Computed values

At the r2SCAN level, PtPd4Ag3Au [Imm2] ([001]–[100] shear strain: +2.25%) shows a mean distance to the nearest neighbour of 2.779 Å, a shortest distance from Ag to its first shell of neighbours of 2.781 Å and a longest distance from Ag to its first shell of neighbours of 2.907 Å.
At the r2SCAN level, MoPdNi2Ge2 [P4mm] ([110]–[001] shear strain: +5.4%) shows a mean distance to the nearest neighbour of 2.414 Å, a shortest distance from Ge to its first shell of neighbours of 2.359 Å and a longest distance from Ge to its first shell of neighbours of 2.660 Å.
According to r2SCAN, BaMnNiP2 [I-4m2] (+1.5% shear strain between [001] and [100]) has a mean distance to the nearest neighbour of 2.436 Å, a shortest distance from Ba to its first shell of neighbours of 3.309 Å and a longest distance from Ba to its first shell of neighbours of 3.770 Å.
At the r2SCAN+D3(BJ) level, NbVBr6 [P-31m] (keeping the NbVI6 lattice) shows a mean distance to the nearest neighbour of 2.601 Å and a mean distance from the Br site to its 2 nearest neighbours of 2.622 Å.
At the PBEsol level, ZrOS [P4/nmm] (keeping the UOS lattice) shows a mean distance to the nearest neighbour of 2.466 Å and a mean distance from the Zr site to its 4 nearest neighbours of 2.248 Å.
According to r2SCAN, Cd2HgSeTe2 [Imm2] (on the lattice of Pb2HgSeTe2) has a mean distance to the nearest neighbour of 2.844 Å and a mean distance from the Cd site to its 6 nearest neighbours of 3.151 Å.
At the PBEsol level, Co8Ag [I4/mmm] (on the lattice of Ir8Ag) shows a mean distance to the nearest neighbour of 2.524 Å and a mean distance from the Co site to its 10 nearest neighbours of 2.679 Å.
According to r2SCAN, Cu3SeF8 [C222] (keeping the Cu3TeF8 lattice) has a mean distance to the nearest neighbour of 1.978 Å and a mean distance from the Se site to its 6 nearest neighbours of 1.965 Å.